1. TiGaBr$_6$ (R$\bar{3}$): DFT-r2SCAN calculated density 4.600 g/cc, average nearest-neighbor distance ⟨d$_{NN}$⟩ 2.552 Å, lattice parameter a 6.513 Å, lattice constant c 17.60 Å, mean distance d$_{avg}$ of the 6 nearest atoms from the Ga site 2.643 Å
2. Na$_3$InCl$_6$ (R3): DFT-HSE06 calculated density 2.580 g/cc, average nearest-neighbor distance ⟨d$_{NN}$⟩ 2.606 Å, lattice parameter a 6.917 Å, lattice constant c 18.48 Å, mean distance d$_{avg}$ of the 6 nearest atoms from the In site 2.537 Å